Calculated properties

- RuLu (space group Pm-3m), (221) slab: DFT (r2SCAN) specific surface energy 2.00 J m⁻²
- Pd2CoSr2Si (space group C2/m), (10-1) slab: DFT (r2SCAN) (remark: perhaps lowered by a distortion) specific surface energy 0.54 J m⁻²
- Sn2InV9 (space group Cmcm), (111) slab: DFT (r2SCAN) specific surface energy 1.92 J m⁻²
- NbTaO4 (space group Pc), (011) slab: DFT (r2SCAN) (remark: may be polar) specific surface energy 1.27 J m⁻²